First-principles data

crystal, symmetry, system, functional, remark, result
HfGe, Fm-3m, -, hybrid DFT (HSE06), -, electronic density of states near the Fermi level (within about 0.2 eV) 0.181 states/eV per atom; mean Fermi velocity ⟨vF⟩ 6.755 10⁵ m/s
Hf2Zn2Sn, Cmmm, -, DFT (LDA), -, electronic density of states near the Fermi level (within about 0.2 eV) 0.453 states/eV per atom
TiBiS2, P-6m2, +5.4% [11-20]/[0001] shear strain, DFT (PBEsol), -, electronic density of states near the Fermi level (within about 0.2 eV) 0.663 states/eV per atom; mean Fermi velocity ⟨vF⟩ 4.279 10⁵ m/s; spin polarization ratio near the Fermi energy -3.44 %; largest local magnetic moment (spin contribution) 0.249 Bohr magnetons; strain energy 1.187 meV atom⁻¹; shearing stress 0.365 GPa
Li2AuGe, F-43m, -, DFT (LDA), -, electronic density of states near the Fermi level (within about 0.2 eV) 0.261 states/eV per atom; mean Fermi velocity ⟨vF⟩ 9.602 10⁵ m/s
Al4NAs3, Amm2, (001)-plane biaxial strain: +0.5%, mBEEF, "doubtful: the average over energy may be far from the value at the Fermi level itself, and can even change the other way", electronic density of states near the Fermi level (within about 0.2 eV) 0.059 states/eV per atom
TiV2C2, Immm, -, r2SCAN+D3(BJ), -, electronic density of states near the Fermi level (within about 0.2 eV) 0.374 states/eV per atom; isotropically averaged Drude plasma energy 3.703 eV; orientation-averaged ρλ product 15.33 10⁻¹⁶ Ω m²
SnGeSi, P-3m1, -, HLE17, -, electronic density of states near the Fermi level (within about 0.2 eV) 0.022 states/eV per atom
Nb4Cr, I4/m, -, DFT (LDA), -, electronic density of states near the Fermi level (within about 0.2 eV) 1.227 states/eV per atom
YPd2CuGa2, P-3m1, -, DFT (r2SCAN), -, "electronic density of states near the Fermi level (within about 0.2 eV) 0.429 states/eV per atom; isotropically averaged Drude plasma energy 5.803 eV; ħω_p,ab 6.314 eV; c-axis Drude plasma frequency 4.612 eV; orientation-averaged ρλ product 11.30 10⁻¹⁶ Ω m²; (ρλ)_ab 9.734 10⁻¹⁶ Ω m²"
Sr2ZnGa3Al4, P-4m2, -, hybrid DFT (HSE06), -, electronic density of states near the Fermi level (within about 0.2 eV) 0.145 states/eV per atom
FeGaSi, F-43m, -, r2SCAN-L, "doubtful: a missing or small moment may come from starting with too little spin, or none", electronic density of states near the Fermi level (within about 0.2 eV) 0.832 states/eV per atom; mean Fermi velocity ⟨vF⟩ 4.180 10⁵ m/s
MgInP, P3m1, -, DFT (PBEsol), -, electronic density of states near the Fermi level (within about 0.2 eV) 0.164 states/eV per atom; mean Fermi velocity ⟨vF⟩ 7.460 10⁵ m/s; GH 23.96 GPa; VRH Young's modulus 61.62 GPa; elastic modulus C11 92.55 GPa; elastic modulus C12 40.39 GPa
HfCuNiAl, P6_3mc, -, hybrid DFT (HSE06), -, electronic density of states near the Fermi level (within about 0.2 eV) 0.421 states/eV per atom
rock-salt TiC, -, [111] axis strained uniaxially by -1%, hybrid DFT (HSE06), -, electronic density of states near the Fermi level (within about 0.2 eV) 0.099 states/eV per atom; strain energy 1.482 meV atom⁻¹; applied uniaxial stress (σ > 0 for tension) -4.954 GPa
Fr2CuF5, P4/mmm, -, optB86b-vdW, -, electronic density of states near the Fermi level (within about 0.2 eV) 0.458 states/eV per atom; spin polarization ratio near the Fermi energy 80.28 %; largest local magnetic moment (spin contribution) 0.483 Bohr magnetons
TiZrCN, R3m, on the lattice of HfZrCN, r2SCAN+SOC, -, electronic density of states near the Fermi level (within about 0.2 eV) 0.340 states/eV per atom; mean Fermi velocity ⟨vF⟩ 6.044 10⁵ m/s
Mo2Al3, Fdd2, lattice parameters set to Nb2Al3 values, SOGGA, -, electronic density of states near the Fermi level (within about 0.2 eV) 0.768 states/eV per atom
Zr3S5Te, P3m1, under an applied pressure of 6 GPa, optPBE-vdW, -, electronic density of states near the Fermi level (within about 0.2 eV) 0.219 states/eV per atom
Ti2Co, I4/mmm, under an applied pressure of 4 GPa, DFT (r2SCAN), -, electronic density of states near the Fermi level (within about 0.2 eV) 0.753 states/eV per atom; mean Fermi velocity ⟨vF⟩ 3.451 10⁵ m/s; spin polarization ratio near the Fermi energy 1.27 %; largest local magnetic moment (spin contribution) 1.194 Bohr magnetons
Mg2NiCu3, R-3m, -, LDA (VWN), -, electronic density of states near the Fermi level (within about 0.2 eV) 0.351 states/eV per atom
TiNbNi2Zn2, P-3m1, under an applied pressure of 5 GPa, DFT (LDA), -, electronic density of states near the Fermi level (within about 0.2 eV) 0.422 states/eV per atom
Pt7Ga, Fm-3m, -, DFT (LDA), doubtful, electronic density of states near the Fermi level (within about 0.2 eV) 1.189 states/eV per atom
BaReN3, Cmcm, lattice parameters set to BaMnN3 values, DFT (LDA), -, electronic density of states near the Fermi level (within about 0.2 eV) 0.278 states/eV per atom
FeNbF6, Fm-3m, -, PBEsol+SOC, -, electronic density of states near the Fermi level (within about 0.2 eV) 0.602 states/eV per atom; largest local magnetic moment (spin contribution) 3.614 Bohr magnetons; highest atom-resolved orbital moment mL in absolute value 0.099 Bohr magnetons